amorphous Zr0.8Sm0.2O1.38N0.35 on 4H-SiC / DFT (r2SCAN) (remark: a learned potential made the glass) / insulator density: 5.705 g/cm³ / insulator's optical permittivity: 5.038
a-Si0.7Y0.3O1.13N0.48/GaN interface / DFT (r2SCAN) (remark: a learned potential made the glass) / insulator density: 3.370 g/cm³ / insulator's optical permittivity: 3.157